Calculated properties

Y8As4PSe3 in R-3m, neutral P-on-As antisite (site 1 of 2), 32-atom cell, from the pure elements | LDA (remark: doubtful: it includes the strain energy of another functional's geometry) | defect formation energy -0.02 eV
RbAg₃Te₂ in P-3m1, neutral Ag monovacancy (VAg), 36-atom supercell, referenced to the pure elements | LDA (remark: doubtful: it includes the strain energy of another functional's geometry) | defect formation energy 1.13 eV
SnPt₂SSe₅ in P3m1, neutral antisite Se on the Pt sublattice (SePt) (next to 6 Se), 36-atom supercell, referenced to the pure elements | r2SCAN+D3(BJ) | defect formation energy 2.00 eV
ZrCuSn in P31m, neutral antisite Cu on the Sn sublattice (CuSn) (3-fold site), 27-atom supercell, referenced to the pure elements | HSE (remark: doubtful: it includes the strain energy of another functional's geometry) | defect formation energy 1.23 eV
Cs2KRhCl6 in Fm-3m, neutral Cs-on-K antisite, 40-atom cell, from the pure elements | r²SCAN | defect formation energy 0.62 eV
CaGe₂ (calcium digermanide) in P-3m1, neutral Ge monovacancy (VGe) (site 2 of 4), Ge-rich limit, 36-atom supercell | HSE (remark: doubtful: it includes the strain energy of another functional's geometry) | defect formation energy 2.36 eV
HfAu6In in C2/m, neutral Au-on-In antisite, 32-atom cell, from the pure elements | HSE (remark: doubtful: it includes the strain energy of another functional's geometry) | defect formation energy 0.67 eV
PbSnS₂ in C2/m, neutral Sn monovacancy (VSn) (site 3 of 3), 48-atom supercell, referenced to the pure elements | HSE (remark: doubtful: it includes the strain energy of another functional's geometry) | defect formation energy 0.71 eV
Sr₂MgS₃ in P-3m1, neutral Mg monovacancy (VMg), 24-atom supercell, referenced to the pure elements | vdW-DF2 (remark: doubtful: it includes the strain energy of another functional's geometry) | defect formation energy 5.50 eV
Zr3Cr2N5 in C2/m, neutral Zr vacancy (site 1 of 2), 30-atom cell, from the pure elements | HSE (remark: doubtful: it includes the strain energy of another functional's geometry) | defect formation energy 1.99 eV
Ti₂WMoS₈ in Pmm2, neutral S monovacancy (VS) (next to 2 Mo and 1 Ti), 24-atom supercell, referenced to the pure elements | optB88-vdW (remark: doubtful: it includes the strain energy of another functional's geometry) | defect formation energy 2.56 eV
L12 MnPd₃ in Pm-3m, neutral Mn monovacancy (VMn), Mn-rich limit, 32-atom supercell | PET-OMat-S (machine-learned potential) | defect formation energy 2.16 eV